Relaxed structures from a DFT study of As on Ga's site next to Te on As's site in GaAs (F-43m)

They can include metastable forms, forms that only their symmetry keeps from distorting, and reference structures, such as a clean host or a free molecule. Many lattices were held, and may come from another functional. Learned potentials proposed many of the starting structures, and made any amorphous part.

A supercell with the defect (108 As, 107 Ga and 1 Te atoms, charge +1), relaxed in r2SCAN:
216
Lattice="0 0 -17.0037 17.0042 0 0 0 -17.0043 0" pbc="T T T"
Ga 14.092 -14.092 -16.972
Ga 11.323 -11.323 -17
Ga 8.507 -8.506 -17.002
Ga 0.013 -5.684 -16.991
Ga 5.696 -5.696 -16.993
Ga 5.684 -0.012 -16.992
As 0.809 -0.809 -16.194
As 7.089 -15.587 -15.584
As 12.733 -15.575 -15.586
As 4.243 -12.763 -15.586
As 9.915 -12.749 -15.587
As 15.575 -12.732 -15.586
As 1.418 -9.917 -15.586
As 7.083 -9.921 -15.586
As 12.749 -9.915 -15.587
As 4.255 -7.091 -15.584
As 9.921 -7.083 -15.586
As 15.587 -7.089 -15.584
As 1.423 -4.263 -15.581
As 7.091 -4.255 -15.584
As 12.763 -4.243 -15.586
As 4.263 -1.423 -15.582
As 9.917 -1.418 -15.586
As 1.477 -15.539 -15.527
As 15.539 -1.477 -15.527
Ga 14.156 -16.95 -14.152
Ga 5.678 -14.168 -14.167
Ga 11.32 -14.16 -14.158
Ga 16.95 -14.156 -14.152
Ga 2.832 -11.336 -14.172
Ga 8.502 -11.332 -14.167
Ga 14.16 -11.32 -14.158
Ga 0.001 -8.503 -14.165
Ga 5.67 -8.507 -14.165
Ga 11.332 -8.501 -14.167
Ga 2.841 -5.679 -14.163
Ga 8.507 -5.67 -14.165
Ga 14.168 -5.679 -14.167
Ga 5.679 -2.841 -14.163
Ga 11.337 -2.832 -14.172
Ga 8.503 -0.001 -14.165
Ga 2.907 -16.991 -14.098
Ga 16.992 -2.907 -14.097
As 1.418 -12.763 -12.761
As 7.088 -12.75 -12.752
As 12.75 -12.75 -12.751
As 4.251 -9.925 -12.753
As 9.918 -9.918 -12.752
As 7.086 -7.086 -12.752
As 12.75 -7.088 -12.752
As 4.253 -4.253 -12.751
As 9.925 -4.251 -12.753
As 12.763 -1.417 -12.761
As 4.301 -15.571 -12.703
As 9.918 -15.589 -12.749
As 15.587 -15.587 -12.727
As 15.588 -9.918 -12.749
As 1.42 -7.091 -12.749
As 15.571 -4.301 -12.703
As 1.423 -1.422 -12.741
As 7.091 -1.42 -12.749
Ga 2.837 -14.168 -11.326
Ga 8.502 -14.17 -11.333
Ga 14.159 -14.16 -11.324
Ga 0.001 -11.34 -11.337
Ga 5.67 -11.338 -11.334
Ga 11.333 -11.333 -11.334
Ga 2.839 -8.507 -11.334
Ga 8.502 -8.502 -11.334
Ga 14.17 -8.502 -11.333
Ga 0.011 -5.696 -11.308
Ga 5.67 -5.67 -11.334
Ga 11.338 -5.67 -11.334
Ga 2.841 -2.841 -11.325
Ga 8.507 -2.838 -11.334
Ga 14.168 -2.837 -11.325
Ga 0.012 -0.012 -11.32
Ga 5.696 -0.011 -11.308
Ga 11.34 -0.001 -11.337
As 1.419 -15.587 -9.915
As 7.096 -15.586 -9.908
As 12.751 -15.587 -9.917
As 4.252 -12.75 -9.916
As 9.917 -12.751 -9.92
As 15.587 -12.751 -9.918
As 1.417 -9.921 -9.921
As 7.085 -9.919 -9.919
As 12.751 -9.917 -9.92
As 4.252 -7.086 -9.918
As 9.919 -7.085 -9.919
As 15.586 -7.096 -9.908
As 1.42 -4.255 -9.913
As 7.086 -4.252 -9.918
As 12.75 -4.252 -9.916
As 4.255 -1.42 -9.913
As 9.921 -1.417 -9.921
As 15.587 -1.419 -9.915
Ga 0.001 -14.168 -8.503
Ga 5.671 -14.17 -8.502
Ga 11.331 -14.168 -8.505
Ga 2.837 -11.332 -8.503
Ga 8.501 -11.334 -8.503
Ga 14.169 -11.331 -8.505
Ga 0.002 -8.507 -8.498
Ga 5.67 -8.502 -8.502
Ga 11.334 -8.501 -8.503
Ga 2.838 -5.67 -8.497
Ga 8.502 -5.67 -8.502
Ga 14.17 -5.671 -8.502
Ga 0.001 -2.839 -8.501
Ga 5.67 -2.838 -8.497
Ga 11.332 -2.837 -8.503
Ga 2.839 -0.001 -8.501
Ga 8.507 -0.002 -8.497
Ga 14.168 -0.001 -8.503
As 4.255 -15.589 -7.087
As 9.916 -15.585 -7.088
As 15.586 -15.586 -7.09
As 7.084 -12.751 -7.087
As 1.417 -12.749 -7.089
As 12.748 -12.748 -7.092
As 4.252 -9.918 -7.086
As 9.917 -9.917 -7.087
As 15.585 -9.916 -7.088
As 1.417 -7.083 -7.083
As 7.085 -7.085 -7.086
As 12.751 -7.084 -7.087
As 4.251 -4.251 -7.079
As 9.918 -4.252 -7.086
As 15.588 -4.255 -7.087
As 1.418 -1.418 -7.087
As 7.083 -1.417 -7.083
As 12.749 -1.417 -7.089
Ga 2.846 -14.16 -5.684
Ga 8.499 -14.168 -5.673
Ga 14.166 -14.166 -5.687
Ga 0.004 -11.323 -5.681
Ga 5.67 -11.333 -5.671
Ga 11.333 -11.333 -5.671
Ga 2.837 -8.502 -5.672
Ga 8.501 -8.501 -5.67
Ga 14.169 -8.499 -5.673
Ga 0.001 -5.667 -5.664
Ga 5.67 -5.67 -5.667
Ga 11.333 -5.67 -5.671
Ga 2.832 -2.832 -5.668
Ga 8.502 -2.837 -5.672
Ga 14.16 -2.846 -5.684
Ga -0.001 0.001 -5.681
Ga 5.667 -0.001 -5.664
Ga 11.323 -0.003 -5.681
As 1.418 -15.575 -4.272
As 7.087 -15.587 -4.253
As 12.726 -15.567 -4.278
As 4.253 -12.75 -4.254
As 9.912 -12.748 -4.256
As 15.567 -12.726 -4.279
As 1.417 -9.915 -4.255
As 7.084 -9.917 -4.253
As 12.748 -9.912 -4.256
As 4.252 -7.088 -4.254
As 9.917 -7.084 -4.253
As 15.587 -7.086 -4.253
As 7.088 -4.252 -4.254
As 12.75 -4.253 -4.254
As 9.915 -1.417 -4.255
As 15.575 -1.418 -4.272
As 1.418 -4.243 -4.242
As 4.243 -1.418 -4.242
Ga 0.032 -14.092 -2.912
Ga 14.092 -0.032 -2.912
Ga 2.853 -16.951 -2.848
Ga 5.68 -14.16 -2.845
Ga 11.317 -14.166 -2.838
Ga 2.846 -11.32 -2.845
Ga 8.499 -11.331 -2.836
Ga 14.166 -11.317 -2.839
Ga 0.001 -8.5 -2.837
Ga 5.671 -8.502 -2.834
Ga 11.331 -8.499 -2.836
Ga 2.837 -5.678 -2.836
Ga 8.502 -5.671 -2.834
Ga 14.16 -5.68 -2.845
Ga 16.951 -2.852 -2.848
Ga 5.679 -2.837 -2.836
Ga 11.32 -2.846 -2.844
Ga 8.501 -0.001 -2.837
As 1.477 -1.477 -1.466
As 4.277 -15.587 -1.418
As 9.914 -15.586 -1.418
As 7.087 -12.751 -1.417
As 1.418 -12.732 -1.43
As 12.726 -12.725 -1.437
As 4.255 -9.918 -1.416
As 9.916 -9.916 -1.42
As 15.586 -9.914 -1.418
As 1.42 -7.089 -1.418
As 7.096 -7.096 -1.418
As 12.751 -7.086 -1.417
As 4.301 -4.301 -1.434
As 9.918 -4.255 -1.416
As 15.587 -4.278 -1.417
As 7.089 -1.419 -1.418
As 12.732 -1.418 -1.43
Te 15.698 -15.698 -1.306
Ga 2.852 -14.156 -0.054
Ga 14.156 -2.852 -0.054
Ga 8.501 -14.167 0.001
Ga -0.001 -11.323 -0.001
Ga 5.667 -11.34 0.001
Ga 2.839 -8.503 0.001
Ga 14.167 -8.501 0.001
Ga 11.34 -5.667 0.001
Ga 2.907 -2.907 -0.013
Ga 8.503 -2.839 0.001
Ga 11.323 0.001 -0.001

A supercell with the defect (107 As, 108 Ga and 1 Te atoms, charge +1), relaxed in r2SCAN:
216
Lattice="0 0 -17.0037 17.0042 0 0 0 -17.0043 0" pbc="T T T"
Ga 11.33 -17 -16.999
Ga 14.147 -14.147 -16.996
Ga 11.332 -11.332 -17.001
Ga 17 -11.33 -16.999
Ga 2.84 -8.509 -16.998
Ga 8.508 -8.508 -17
Ga 5.692 -5.692 -16.995
Ga 8.509 -2.84 -16.998
Ga 16.873 -16.873 -16.873
Ga 2.965 -2.965 -16.873
As 1.43 -15.558 -15.557
As 7.088 -15.585 -15.585
As 12.749 -15.585 -15.584
As 4.253 -12.751 -15.585
As 9.919 -12.752 -15.585
As 15.585 -12.749 -15.584
As 1.417 -9.92 -15.584
As 7.087 -9.92 -15.585
As 12.752 -9.919 -15.585
As 4.254 -7.09 -15.583
As 9.92 -7.087 -15.585
As 15.585 -7.088 -15.585
As 1.406 -4.282 -15.556
As 7.09 -4.254 -15.583
As 12.751 -4.253 -15.585
As 4.282 -1.406 -15.556
As 9.919 -1.417 -15.584
As 15.558 -1.43 -15.557
Ga 5.67 -14.169 -14.168
Ga 11.333 -14.167 -14.166
Ga 2.836 -11.334 -14.167
Ga 8.503 -11.337 -14.167
Ga 14.167 -11.333 -14.166
Ga 0 -8.506 -14.166
Ga 5.673 -8.507 -14.165
Ga 11.337 -8.503 -14.167
Ga 8.507 -5.673 -14.165
Ga 14.169 -5.67 -14.168
Ga 11.333 -2.836 -14.166
Ga 8.506 0 -14.166
Ga 14.147 -16.997 -14.147
Ga 16.997 -14.147 -14.146
Ga 2.843 -5.692 -14.146
Ga 0.004 -2.832 -14.148
Ga 5.692 -2.843 -14.146
Ga 2.832 -0.004 -14.148
As 4.253 -15.585 -12.75
As 9.919 -15.586 -12.751
As 7.085 -12.753 -12.753
As 12.752 -12.752 -12.752
As 4.253 -9.92 -12.751
As 9.919 -9.919 -12.752
As 15.586 -9.919 -12.752
As 7.087 -7.087 -12.751
As 12.753 -7.085 -12.753
As 9.92 -4.253 -12.751
As 15.585 -4.253 -12.75
As 15.585 -15.585 -12.748
As 1.42 -12.744 -12.743
As 1.415 -7.095 -12.743
As 4.254 -4.254 -12.748
As 1.417 -1.417 -12.741
As 7.095 -1.415 -12.743
As 12.744 -1.42 -12.743
Ga 11.332 -17.002 -11.331
Ga 17 -17 -11.329
Ga 2.835 -14.168 -11.332
Ga 8.503 -14.169 -11.335
Ga 14.166 -14.166 -11.332
Ga 5.671 -11.337 -11.335
Ga 11.335 -11.335 -11.334
Ga 17.002 -11.332 -11.331
Ga 2.838 -8.508 -11.33
Ga 8.504 -8.504 -11.334
Ga 14.169 -8.503 -11.335
Ga 0 -5.672 -11.332
Ga 5.673 -5.673 -11.331
Ga 11.336 -5.671 -11.335
Ga 2.84 -2.84 -11.329
Ga 8.508 -2.838 -11.33
Ga 14.168 -2.835 -11.332
Ga 5.672 0 -11.332
As 1.417 -15.585 -9.919
As 7.087 -15.586 -9.919
As 12.751 -15.585 -9.919
As 4.253 -12.752 -9.919
As 9.919 -12.752 -9.919
As 15.585 -12.752 -9.919
As 1.417 -9.919 -9.919
As 7.086 -9.919 -9.919
As 12.752 -9.919 -9.919
As 4.253 -7.087 -9.918
As 9.919 -7.086 -9.919
As 15.586 -7.087 -9.919
As 1.417 -4.254 -9.919
As 7.087 -4.253 -9.918
As 12.752 -4.253 -9.919
As 4.254 -1.417 -9.919
As 9.919 -1.417 -9.919
As 15.585 -1.417 -9.919
Ga 2.839 -17 -8.508
Ga 8.507 -17.002 -8.507
Ga -0.001 -14.167 -8.505
Ga 5.673 -14.167 -8.505
Ga 11.336 -14.168 -8.502
Ga 2.837 -11.332 -8.507
Ga 8.504 -11.335 -8.503
Ga 14.168 -11.336 -8.502
Ga 5.671 -8.503 -8.502
Ga 11.335 -8.504 -8.503
Ga 17.002 -8.507 -8.507
Ga 2.836 -5.672 -8.505
Ga 8.503 -5.671 -8.502
Ga 14.167 -5.673 -8.505
Ga 5.672 -2.836 -8.505
Ga 11.332 -2.837 -8.507
Ga 17 -2.839 -8.508
Ga 14.167 0.001 -8.506
As 4.253 -15.585 -7.089
As 9.919 -15.585 -7.087
As 15.584 -15.585 -7.089
As 7.086 -12.752 -7.086
As 12.753 -12.753 -7.086
As 1.414 -12.743 -7.095
As 4.253 -9.919 -7.086
As 9.919 -9.919 -7.086
As 15.585 -9.919 -7.087
As 1.42 -7.095 -7.095
As 7.085 -7.085 -7.085
As 12.752 -7.086 -7.086
As 4.253 -4.253 -7.088
As 9.919 -4.253 -7.086
As 15.584 -4.254 -7.09
As 1.417 -1.417 -7.097
As 7.095 -1.42 -7.094
As 12.743 -1.414 -7.095
Ga 5.692 -16.997 -5.691
Ga 8.506 -14.166 -5.672
Ga 14.169 -14.169 -5.67
Ga 2.842 -14.147 -5.691
Ga -0.001 -11.333 -5.671
Ga 5.673 -11.333 -5.672
Ga 11.336 -11.336 -5.67
Ga 2.835 -8.506 -5.671
Ga 8.503 -8.503 -5.67
Ga 14.166 -8.506 -5.672
Ga 5.67 -5.67 -5.669
Ga 11.333 -5.673 -5.672
Ga 16.997 -5.692 -5.691
Ga 2.831 -2.831 -5.689
Ga 8.506 -2.835 -5.671
Ga 14.147 -2.842 -5.691
Ga 0.003 -0.003 -5.69
Ga 11.333 0.001 -5.671
As 1.403 -15.557 -4.282
As 7.09 -15.585 -4.254
As 12.75 -15.584 -4.254
As 9.919 -12.751 -4.253
As 4.253 -12.749 -4.254
As 15.584 -12.75 -4.254
As 1.417 -9.919 -4.253
As 7.087 -9.919 -4.253
As 12.751 -9.919 -4.253
As 4.253 -7.088 -4.253
As 9.919 -7.087 -4.253
As 15.585 -7.09 -4.254
As 1.43 -4.281 -4.281
As 7.088 -4.253 -4.253
As 12.749 -4.254 -4.254
As 4.281 -1.43 -4.281
As 9.919 -1.417 -4.253
As 15.557 -1.403 -4.282
Ga 2.965 -16.873 -2.966
Ga 16.873 -2.965 -2.965
Ga 8.509 -17 -2.838
Ga 11.333 -14.167 -2.835
Ga 0.003 -14.148 -2.831
Ga 5.692 -14.147 -2.842
Ga 2.839 -11.33 -2.838
Ga 8.507 -11.332 -2.836
Ga 14.167 -11.333 -2.835
Ga 5.672 -8.506 -2.834
Ga 11.332 -8.507 -2.836
Ga 17 -8.509 -2.838
Ga 2.832 -5.69 -2.83
Ga 8.506 -5.672 -2.834
Ga 14.147 -5.692 -2.842
Ga 5.69 -2.832 -2.83
Ga 11.33 -2.839 -2.838
Ga 14.148 -0.003 -2.832
As 4.282 -15.557 -1.404
As 9.919 -15.585 -1.417
As 15.557 -15.557 -1.431
As 1.417 -12.741 -1.417
As 7.095 -12.744 -1.415
As 12.743 -12.743 -1.42
As 4.254 -9.919 -1.417
As 9.919 -9.919 -1.417
As 15.585 -9.919 -1.417
As 1.417 -7.098 -1.417
As 7.095 -7.095 -1.419
As 12.744 -7.095 -1.414
As 4.282 -4.282 -1.429
As 9.919 -4.254 -1.417
As 15.557 -4.282 -1.404
Te 1.418 -1.418 -1.416
As 7.098 -1.417 -1.417
As 12.741 -1.417 -1.417
Ga 8.506 -14.168 0.001
Ga 2.831 -14.15 -0.003
Ga 5.672 -11.334 0.001
Ga 14.168 -8.506 0.001
Ga 0.004 -5.69 -0.003
Ga 11.334 -5.672 0.002
Ga 14.149 -2.831 -0.003
Ga 5.69 -0.004 -0.003
